Calculated properties

| crystal | symmetry | case | functional | remark | surface energy [J/m2] | expt. |
|---|---|---|---|---|---|---|
| L10 NiZn (110) surface | - | 7.7 Å film | DFT (PBE) | - | 1.62 | - |
| rhombohedral PtAu (101̄0) surface | R3̄m | 6.6 Å film | DFT (PBE) | - | 1.22 | - |
| orthorhombic PdNiGe₂ (100) surface | Pmn2₁ | 5.3 Å film | DFT (PBE) | - | 1.10 | - |
| 15R-ZnS (112̄0) surface | - | 5.7 Å film | PET-OMat-S+D3(BJ) (machine-learned potential) | - | 0.69 | - |
| trigonal Sc₂GaN₃ (101̄0) surface | P3̄m1 | 10.9 Å film | PW91 | doubtful: it includes the strain energy of another functional's geometry | 2.73 | - |
| trigonal SnSi₂CGe₂ (112̄0) surface | P3m1 | 7.6 Å film | DFT (PBEsol) | - | 1.15 | - |
| monoclinic Ru₂Rh (001) surface | C2/c | 10.6 Å film | DFT (r2SCAN) | doubtful: it includes the strain energy of another functional's geometry | 2.62 | - |
| cubic CaSO₄ (110) surface | F4̄3m | 9.0 Å film | DFT (PBEsol) | - | 0.39 | - |
| orthorhombic HfWO₄ (100) surface | Pmn2₁ | 9.1 Å film | DFT-LDA | doubtful: it includes the strain energy of another functional's geometry | 1.48 | - |
| orthorhombic TaIrSi (010) surface | Pnma | 7.6 Å film | DFT (PBEsol) | - | 3.17 | - |
| face-centered cubic Co (110) surface | - | 5.0 Å film | EAM (force field) | - | 2.98 | Co (Fm-3m): mean surface energy 2.282 J/m² (high temperature, near melting point) |
| trigonal Ga₂AlN₃ (112̄0) surface | P3m1 | 4.8 Å film | SevenNet-l3i5 (machine-learned potential) | - | 1.89 | - |
| Ga2CS | R3m | (11-20) surface, 5.3 Å film | PET-MAD-S 1.6 (machine-learned potential) | - | 1.21 | - |
| orthorhombic PtNiAl₂ (100) surface | Pmn2₁ | 8.3 Å film | LDA (VWN) | doubtful: it includes the strain energy of another functional's geometry | 2.01 | - |
| cubic MnFePtGa (110) surface | F4̄3m | 4.2 Å film | DFT (PBEsol) | doubtful: it includes the strain energy of another functional's geometry | 2.06 | - |
| orthorhombic GeTe (100) surface | Pnma | 6.0 Å film | PBE+SOC | doubtful: it includes the strain energy of another functional's geometry | 0.12 | - |
| Al2CO | P-6m2 | (11-20) surface, 8.7 Å film | DFT (PBEsol) | doubtful: it includes the strain energy of another functional's geometry | 1.37 | - |
| RbF | Fm-3m | (001) surface, 8.2 Å film | SevenNet-0 (machine-learned potential) | - | 0.15 | - |
| orthorhombic PdNiGe (010) surface | Amm2 | 22.2 Å film | DFT (r2SCAN) | doubtful: it includes the strain energy of another functional's geometry | 1.71 | - |
| L12 Au₃Cu (111) surface | - | 9.2 Å film | CHGNet 0.3.0 (machine-learned potential) | - | 0.39 | - |
| monoclinic OsSbSe (001) surface | P2₁/c | 8.9 Å film | SCAN | doubtful: it includes the strain energy of another functional's geometry | 1.30 | - |
| tetragonal TiTaNb₂C₄ (110) surface | P4mm | 4.4 Å film | PET-MAD-S 1.6 (machine-learned potential) | - | 1.89 | - |
| alpha-ZrSi (100) surface | Pnma | 7.0 Å film | PET-OMAD-S (machine-learned potential) | - | 2.39 | - |
| tetragonal La₂O₂Te (101) surface | I4/mmm | 7.9 Å film | SevenNet-l3i5 (machine-learned potential) | - | 0.65 | - |
| L11 PtCo (112̄0) surface | R3̄m | 4.1 Å film | MEAM (force field) | - | 2.20 | - |
| B19 TiPt | Pmma | (100) surface, 11.4 Å film | PET-OMAD-S (machine-learned potential) | - | 1.98 | - |
| Ta2NbC3 | Immm | (001) surface, 18.9 Å film | PET-MAD-S 1.6 (machine-learned potential) | - | 3.59 | - |
| tetragonal Mn₂NiSi (100) surface | I4̄m2 | 3.6 Å film | MACE-MPA-0 (machine-learned potential) | - | 1.76 | - |
| rock salt BaO (001) surface | - | 16.8 Å film | DFT-LDA | doubtful: it includes the strain energy of another functional's geometry | 0.46 | - |
| rhombohedral VNiF (112̄0) surface | R3m | 6.6 Å film | DFT (PBE) | - | 1.24 | - |
| cassiterite (SnO₂) | - | (001) face, 4.8 Å film | DFT (r2SCAN) | doubtful: it includes the strain energy of another functional's geometry | 2.40 | - |
| monoclinic ZnSnO₃ (100) surface | C2/m | 12.6 Å film | DFT (PBEsol) | doubtful: it includes the strain energy of another functional's geometry | 0.81 | - |